Calculated properties

SevenNet-l3i5 (machine-learned potential) gives Ge1 K2 Mg1 O4 in I-4 a K0 of 55 GPa.
PBEsol predicts that Ge2 Ir1 Ni1 Pd2 in P-4m2 has a K0 of 193 GPa.
PBEsol gives Co1 Ir1 Ta1 in P6_3/mmc a K0 of 303 GPa.
PET-OMat-S (machine-learned potential) predicts that Ir3 La4 Ni1 in Pm has a K0 of 44 GPa.
MACE-MPA-0 (machine-learned potential) gives Cd4Al2PNO4 in Cm a K0 of 104 GPa.
PBEsol predicts that As1 Be2 P1 Sr1 in I4mm has a K0 of 71 GPa.
PET-OMAD-S (machine-learned potential) predicts that Ba1 Mg1 Rb2 Sb2 in P-4m2 has a K0 of 17 GPa.
PET-OMat-S (machine-learned potential) gives Cu2 Fe1 Pd1 in P4mm a K0 of 144 GPa.
PBEsol gives Sc4Si3 in I-43d a K0 of 92 GPa.
r2SCAN gives AgAlSiO4 in I-4 a K0 of 82 GPa.
MACE-MPA-0 (machine-learned potential) predicts that In5Ge in Cmmm (remark: doubtful: it relaxed to a cell whose proportions differ from the given one's by over 8%) has a K0 of 36 GPa.
PBEsol gives Al4 Nb2 Y1 in I4/mmm a K0 of 119 GPa.